Simulation summary

Compound, Space group, Case, Functional, Remark, Result
V5MoFe4, P4/mmm, -, PET-OMat-S (machine-learned potential), -, atomic volume 12.5 A^3/atom
Ga9In3N2, P-3m1, -, DFT (r2SCAN), -, ΔHf 0.19 eV/atom
tetragonal YFe₂Ge₂, "I4/mmm, tetragonal", -, PET-OMat-S (machine-learned potential), doubtful: it relaxed to a cell whose proportions differ from the given one's by over 8%, ΔHf -0.47 eV/atom
rhombohedral Ge₃Bi₂S₆, "R3m, rhombohedral", pressurized to 0.5 GPa, rev-vdW-DF2, -, atomic volume 22.6 A^3/atom